First-principles data

compound, symmetry, theory, remark, ZnC4H4S4–ZnC4H4Se4 mixing energy (C2 endmembers as reference) [meV atom⁻¹]
monoclinic ZnC4H4Se2S2, C2, r2SCAN+D3(BJ), doubtful: it includes the strain energy of another functional's geometry, 2.49